DFT results

Task: estimate the DFT-PBE result for a sheet of HfSTe [P3m1] (1 layer).
Answer: electronic density of states near the Fermi level (within about 0.2 eV) 0.205 states/eV per atom